According to LAK on r2SCAN geometries, an In atom (with a share of the trapped electrons; neighbours O at 2.22, 2.32 and 2.34 Å; nearest metal Zn at 2.77 Å; 4.44 Å from the defect) at interstitial H (charge -1; as a hydroxyl; nearest metals Ga at 2.4 Å, In at 2.5 Å, Zn at 2.5 Å, In at 2.8 Å and In at 2.8 Å) in melt-quenched amorphous InGaZnO4 (quench rate 270 K/ps) (remark: such values missed their lab check, which had only other elements; a learned potential made the glass; metals trap two of the electrons, and in HSE06 such forms are almost never as stable as charge +1; includes a lasting rearrangement of the glass) has a quadrupole coupling C_Q of ¹¹⁵In of -320 MHz and a field-gradient asymmetry η of 0.31.